Simulation summary

r2SCAN gives an In substitutional on Sn (InSn) in ordered Sn<sub>0.25</sub>Ge<sub>0.75</sub> (space group I-42d, No. 122) (substitution level 1/8) an energy of substitution of 0.27 eV.

sX-LDA predicts that a Ge substitutional on Bi (GeBi) in a sheet of SiBiTe<sub>3</sub> (substitution level 1/6) has a theoretical widest gap in the density of states around E<sub>F</sub> of 1.060 eV, a total spin moment per cell of 1 Bohr magnetons and a largest local spin magnetic moment μ<sub>spin</sub> of 0.098 Bohr magnetons.

r2SCAN gives the (1 0 0) facet of RbSr<sub>2</sub>BiO<sub>5</sub> (space group Immm, No. 71) (slab thickness = 6.3 Å) an ionization energy of 4.31 eV.

AM05 gives the (10-10) facet of rhombohedral barium bismuthate (slab thickness = 5.3 Å) an electronic density of states near the Fermi level (within about 0.2 eV) of 0.505 states/eV per atom.

r2SCAN gives Ga<sub>3</sub>AlN<sub>3</sub>As (space group Pm, No. 6) a cell parameter a of 8.022 angstrom, a lattice parameter b of 3.347 angstrom and a unit-cell parameter c of 8.051 angstrom.

r2SCAN predicts that post-perovskite calcium ruthenium trioxide (remark: doubtful: the cells may be in different spin or electronic states, so their differences needn't come from the stated change) has an electronic density of states near the Fermi level (within about 0.4 eV) of 0.641 states/eV per atom.

HISS predicts that CoSe (space group P-3m1) has an electronic density of states near the Fermi level (within about 0.4 eV) of 0.658 states/eV per atom.

optPBE-vdW predicts that the (1 1 0) facet of PuSb<sub>2</sub> (plutonium diantimonide) (space group Cmce, No. 64) (slab thickness = 4.3 Å) (remark: doubtful: it includes the strain energy of another functional's geometry) has a surface energy σ of 0.62 J m-2.

r2SCAN predicts that substitutional Ni (NiSn) in α-tin (substitution level 1/32) (remark: doubtful) has an energy of substitution of 1.56 eV.

r2SCAN predicts that Zn substituting for Co (4-fold site) in YCo2P2 (space group P4/nmm) (1 in 16) has an electronic density of states near the Fermi level (within about 0.4 eV) of 0.422 states/eV per atom, a spin polarization ratio near the Fermi energy of -7.17 % and a largest local spin magnetic moment μ<sub>spin</sub> of 0.853 Bohr magnetons.

HSE06 gives N substituting for C in HfTa2AlC2 (space group P63/mmc) (1 in 16) an energy of substitution of -1.09 eV.

In the lab, NbCo2Al (Fm-3m) shows a = 5.946 Å (L2_1 (Heusler)). PBEsol gives Heusler NbCo2Al (space group Fm-3m) a cell parameter a of 5.895 angstrom.